Calculated properties

Formula, Space group, Theory, Result
Ti2VRh9, P4/mmm, DFT-r2SCAN, absolute value of the nuclear quadrupole coupling constant of vanadium 0.156 MHz; highest V NQR frequency 0.033 MHz
RbBi, P2_1/c, r2SCAN shifted to the HSE06 gap + SOC, refractive index along the b axis at 589 nm 1.94; n at 589 nm along the indicatrix axis 19° from the crystallographic c axis 2.74; refractive index for 589 nm light polarised at an angle of 43° to the a-axis 2.86
Ba3In2SnBi6, P-3m1, r2SCAN+rVV10, Fermi-level DOS projected onto Ba 5d orbitals (per eV per Ba atom) 0.33; Fermi-level DOS projected onto In 5s orbitals (per eV per In atom) 0.021; Fermi-level DOS projected onto In 5p orbitals (per eV per In atom) 0.42; Fermi-level DOS projected onto Sn 5s orbitals (per eV per Sn atom) 0.069; Fermi-level DOS projected onto Sn 5p orbitals (per eV per Sn atom) 0.32; Fermi-level DOS projected onto Bi 6s orbitals (per eV per Bi atom) 0.041
Mg2Au4Sn, C2/m, DFT-r2SCAN, "optical dielectric constant (real part, 633 nm) -24; imaginary part of the dielectric function at 633 nm 22"